Simulation summary

| Formula | System | Method | Remark | Desorption energy of the etch product [eV] |
|---|---|---|---|---|
| CoCl2(10-14) with a single CoCl2 unit added | reaction Co(NH3)* + 2 Cl* → CoCl2(NH3)(g) at the added Co atom (originally bonded to 4 Cl), 1.49 nm² supercell | RPBE//r²SCAN+rVV10 | not checked against measurements; its electronic state is in doubt | 0.45 |